Calculated properties

orthorhombic KRbS (Pnma), holes in the valence band / r2SCAN with spin–orbit coupling / Seebeck coefficient (1e+18 cm⁻³ doping, 300 K) 653 uV/K / Seebeck coefficient (1e+19 cm⁻³ doping, 300 K) 455 uV/K / Seebeck coefficient (1e+20 cm⁻³ doping, 300 K) 265 uV/K / Seebeck coefficient (1e+21 cm⁻³ doping, 300 K) 116 uV/K
orthorhombic CaMoO6Sr2 (Pmmn), holes in the valence band / r2SCAN with spin–orbit coupling / Seebeck coefficient (1e+18 cm⁻³ doping, 300 K) 648 uV/K / Seebeck coefficient (1e+19 cm⁻³ doping, 300 K) 450 uV/K / Seebeck coefficient (1e+20 cm⁻³ doping, 300 K) 259 uV/K / Seebeck coefficient (1e+21 cm⁻³ doping, 300 K) 97 uV/K
ScPtBi (F-43m), electrons / r2SCAN with spin–orbit coupling (remark: The undoped crystal's own electrons and holes change the coefficient by 10 μV/K or more up to 10¹⁹ per cm³ at 300 K, up to 10²⁰ at 600 K and up to 10²⁰ at 900 K, and the second set's often at heavier doping and lower temperature too. Those values hang on the gap, and on giving electrons and holes the same relaxation time. HSE06 gives these bands no gap) / Seebeck coefficient (1e+18 cm⁻³ doping, 300 K) -9 uV/K / Seebeck coefficient (1e+19 cm⁻³ doping, 300 K) -94 uV/K / Seebeck coefficient (1e+20 cm⁻³ doping, 300 K) -68 uV/K / Seebeck coefficient (1e+21 cm⁻³ doping, 300 K) -48 uV/K
tetragonal AlF4Tl (I4/mcm), holes in the valence band / r2SCAN with spin–orbit coupling / Seebeck coefficient (1e+18 cm⁻³ doping, 300 K) 672 uV/K / Seebeck coefficient (1e+19 cm⁻³ doping, 300 K) 474 uV/K / Seebeck coefficient (1e+20 cm⁻³ doping, 300 K) 280 uV/K / Seebeck coefficient (1e+21 cm⁻³ doping, 300 K) 107 uV/K
tetragonal Cl5CsSn2 (I4/mcm), electron carriers / r2SCAN with spin–orbit coupling / Seebeck coefficient (1e+18 cm⁻³ doping, 300 K) -510 uV/K / Seebeck coefficient (1e+19 cm⁻³ doping, 300 K) -312 uV/K / Seebeck coefficient (1e+20 cm⁻³ doping, 300 K) -123 uV/K / Seebeck coefficient (1e+21 cm⁻³ doping, 300 K) -81 uV/K
tetragonal H5Li4Rh (I4/mmm), electron carriers / r2SCAN with spin–orbit coupling (remark: The undoped crystal's own electrons and holes change the coefficient by 10 μV/K or more up to 10²¹ per cm³ at 300 K, up to 10²¹ at 600 K and up to 10²¹ at 900 K, and the second set's often at heavier doping and lower temperature too. Those values hang on the overlap, and on giving electrons and holes the same relaxation time. r2SCAN can close a real gap) / Seebeck coefficient (1e+18 cm⁻³ doping, 300 K) -1 uV/K / Seebeck coefficient (1e+19 cm⁻³ doping, 300 K) -1 uV/K / Seebeck coefficient (1e+20 cm⁻³ doping, 300 K) -1 uV/K / Seebeck coefficient (1e+21 cm⁻³ doping, 300 K) -1 uV/K
rhombohedral AlH6La (R-3m), electron carriers / HSE06 with spin–orbit coupling / Seebeck coefficient (1e+18 cm⁻³ doping, 300 K) -422 uV/K / Seebeck coefficient (1e+19 cm⁻³ doping, 300 K) -245 uV/K / Seebeck coefficient (1e+20 cm⁻³ doping, 300 K) -136 uV/K / Seebeck coefficient (1e+21 cm⁻³ doping, 300 K) -50 uV/K
rhombohedral AlSbTeZn (R3m), electron carriers / r2SCAN with spin–orbit coupling / Seebeck coefficient (1e+18 cm⁻³ doping, 300 K) -260 uV/K / Seebeck coefficient (1e+19 cm⁻³ doping, 300 K) -111 uV/K / Seebeck coefficient (1e+20 cm⁻³ doping, 300 K) -119 uV/K / Seebeck coefficient (1e+21 cm⁻³ doping, 300 K) -57 uV/K
monoclinic Mo2O7Zn (P21), electron carriers / HSE06 with spin–orbit coupling (remark: The electrons are so heavy that they may hop rather than move in bands, which the calculation assumes) / Seebeck coefficient (1e+18 cm⁻³ doping, 300 K) -748 uV/K / Seebeck coefficient (1e+19 cm⁻³ doping, 300 K) -550 uV/K / Seebeck coefficient (1e+20 cm⁻³ doping, 300 K) -352 uV/K / Seebeck coefficient (1e+21 cm⁻³ doping, 300 K) -161 uV/K
Ca4Ta2O9 (P-3c1), electrons / HSE06 with spin–orbit coupling (remark: The electrons are so heavy that they may hop rather than move in bands, which the calculation assumes) / Seebeck coefficient (1e+18 cm⁻³ doping, 300 K) -707 uV/K / Seebeck coefficient (1e+19 cm⁻³ doping, 300 K) -509 uV/K / Seebeck coefficient (1e+20 cm⁻³ doping, 300 K) -318 uV/K / Seebeck coefficient (1e+21 cm⁻³ doping, 300 K) -153 uV/K
tetragonal HfN2Zn (I41/amd), electron carriers / r2SCAN with spin–orbit coupling / Seebeck coefficient (1e+18 cm⁻³ doping, 300 K) -436 uV/K / Seebeck coefficient (1e+19 cm⁻³ doping, 300 K) -244 uV/K / Seebeck coefficient (1e+20 cm⁻³ doping, 300 K) -87 uV/K / Seebeck coefficient (1e+21 cm⁻³ doping, 300 K) -19 uV/K
rhombohedral Mg3N2 (R-3c), holes in the valence band / r2SCAN with spin–orbit coupling / Seebeck coefficient (1e+18 cm⁻³ doping, 300 K) 576 uV/K / Seebeck coefficient (1e+19 cm⁻³ doping, 300 K) 380 uV/K / Seebeck coefficient (1e+20 cm⁻³ doping, 300 K) 202 uV/K / Seebeck coefficient (1e+21 cm⁻³ doping, 300 K) 105 uV/K
rhombohedral B6O18Sr7Zr (R-3), electron carriers / HSE06 with spin–orbit coupling / Seebeck coefficient (1e+18 cm⁻³ doping, 300 K) -512 uV/K / Seebeck coefficient (1e+19 cm⁻³ doping, 300 K) -316 uV/K / Seebeck coefficient (1e+20 cm⁻³ doping, 300 K) -140 uV/K / Seebeck coefficient (1e+21 cm⁻³ doping, 300 K) -29 uV/K
orthorhombic AgBF4 (Pnma), electron carriers / HSE06 with spin–orbit coupling / Seebeck coefficient (1e+18 cm⁻³ doping, 300 K) -432 uV/K / Seebeck coefficient (1e+19 cm⁻³ doping, 300 K) -239 uV/K / Seebeck coefficient (1e+20 cm⁻³ doping, 300 K) -83 uV/K
RbNaS (P4/nmm), holes / r2SCAN with spin–orbit coupling / Seebeck coefficient (1e+18 cm⁻³ doping, 300 K) 623 uV/K / Seebeck coefficient (1e+19 cm⁻³ doping, 300 K) 427 uV/K / Seebeck coefficient (1e+20 cm⁻³ doping, 300 K) 244 uV/K / Seebeck coefficient (1e+21 cm⁻³ doping, 300 K) 100 uV/K
orthorhombic Hg2MgSe3 (Imm2), electron carriers / r2SCAN with spin–orbit coupling (remark: The undoped crystal's own electrons and holes change the coefficient by 10 μV/K or more up to 10¹⁸ per cm³ at 900 K, and the second set's often at heavier doping and lower temperature too. Those values hang on the gap, and on giving electrons and holes the same relaxation time. r2SCAN usually makes a gap too narrow. HSE06 gives these bands a gap of 0.88 eV) / Seebeck coefficient (1e+18 cm⁻³ doping, 300 K) -166 uV/K / Seebeck coefficient (1e+19 cm⁻³ doping, 300 K) -55 uV/K
trigonal Hg2S3Zn (P3m1), electron carriers / HSE06 with spin–orbit coupling / Seebeck coefficient (1e+18 cm⁻³ doping, 300 K) -213 uV/K / Seebeck coefficient (1e+19 cm⁻³ doping, 300 K) -72 uV/K / Seebeck coefficient (1e+20 cm⁻³ doping, 300 K) -22 uV/K
trigonal CeLi2N2 (P-3m1), holes in the valence band / r2SCAN with spin–orbit coupling (remark: The undoped crystal's own electrons and holes change the coefficient by 10 μV/K or more up to 10¹⁸ per cm³ at 900 K, and the second set's often at heavier doping and lower temperature too. Those values hang on the gap, and on giving electrons and holes the same relaxation time. r2SCAN usually makes a gap too narrow. HSE06 gives these bands a gap of 2.68 eV) / Seebeck coefficient (1e+18 cm⁻³ doping, 300 K) 560 uV/K / Seebeck coefficient (1e+19 cm⁻³ doping, 300 K) 363 uV/K / Seebeck coefficient (1e+20 cm⁻³ doping, 300 K) 179 uV/K / Seebeck coefficient (1e+21 cm⁻³ doping, 300 K) 82 uV/K
orthorhombic GaO4Sb (Cmmm), holes in the valence band / r2SCAN with spin–orbit coupling / Seebeck coefficient (1e+18 cm⁻³ doping, 300 K) 540 uV/K / Seebeck coefficient (1e+19 cm⁻³ doping, 300 K) 343 uV/K / Seebeck coefficient (1e+20 cm⁻³ doping, 300 K) 161 uV/K / Seebeck coefficient (1e+21 cm⁻³ doping, 300 K) 50 uV/K
Ag2TeSe2S (Cc), electrons / HSE06 with spin–orbit coupling / Seebeck coefficient (1e+18 cm⁻³ doping, 300 K) -478 uV/K / Seebeck coefficient (1e+19 cm⁻³ doping, 300 K) -291 uV/K / Seebeck coefficient (1e+20 cm⁻³ doping, 300 K) -145 uV/K / Seebeck coefficient (1e+21 cm⁻³ doping, 300 K) -51 uV/K
cubic BiCs2F6Tl (Fm-3m), electron carriers / r2SCAN with spin–orbit coupling / Seebeck coefficient (1e+18 cm⁻³ doping, 300 K) -391 uV/K / Seebeck coefficient (1e+19 cm⁻³ doping, 300 K) -202 uV/K / Seebeck coefficient (1e+20 cm⁻³ doping, 300 K) -65 uV/K
tetragonal AgInS4Zn2 (I-42m), holes in the valence band / HSE06 with spin–orbit coupling / Seebeck coefficient (1e+18 cm⁻³ doping, 300 K) 565 uV/K / Seebeck coefficient (1e+19 cm⁻³ doping, 300 K) 368 uV/K / Seebeck coefficient (1e+20 cm⁻³ doping, 300 K) 186 uV/K / Seebeck coefficient (1e+21 cm⁻³ doping, 300 K) 76 uV/K
L12 Pt3Ti, holes in the valence band / HSE06 with spin–orbit coupling / Seebeck coefficient (1e+18 cm⁻³ doping, 300 K) -21 uV/K / Seebeck coefficient (1e+19 cm⁻³ doping, 300 K) -21 uV/K / Seebeck coefficient (1e+20 cm⁻³ doping, 300 K) -21 uV/K / Seebeck coefficient (1e+21 cm⁻³ doping, 300 K) 7 uV/K
rhombohedral ordered Sn0.5Ge0.5Te (R3m), electron carriers / HSE06 with spin–orbit coupling / Seebeck coefficient (1e+18 cm⁻³ doping, 300 K) -82 uV/K / Seebeck coefficient (1e+19 cm⁻³ doping, 300 K) -195 uV/K / Seebeck coefficient (1e+20 cm⁻³ doping, 300 K) -122 uV/K / Seebeck coefficient (1e+21 cm⁻³ doping, 300 K) -39 uV/K